Simulation summary

* CsGdSe2 (R-3m, rhombohedral): DFT-PBE formation energy -1.74 eV/atom
* BeHB2O4(OH) (P1, triclinic): r2SCAN0 formation energy -2.17 eV/atom
* LiMnF4 (R3, rhombohedral): r2SCAN+U formation energy -2.88 eV/atom
* HgAl2(PO4)2 (I-42m, tetragonal): DFT-r2SCAN formation energy -2.60 eV/atom
* RbAuI2Br (C2/m, monoclinic): r2SCAN+rVV10 formation energy -0.82 eV/atom
* KV2F6 (P4/mmm, tetragonal): DFT-r2SCAN formation energy -3.21 eV/atom
* zirconium monoboride (Pmmm, orthorhombic): DFT-PBE formation energy -0.72 eV/atom
* NaLu(CO3)2 (C2/c): PBE0 formation energy -2.19 eV/atom
* AuCu3-type USn3: DFT-PBE formation energy -0.15 eV/atom [observed: formation enthalpy -96.6 kJ/mol, or -0.25 eV/atom (298 K)]
* ThOS (P4/nmm): DFT-HSE06 formation energy -3.24 eV/atom
* Ti5Mo2C3N4 (R-3m, rhombohedral): DFT-r2SCAN formation energy -1.29 eV/atom
* LiBa(BF4)F2 (P2_1, monoclinic): DFT-PBE formation energy -3.23 eV/atom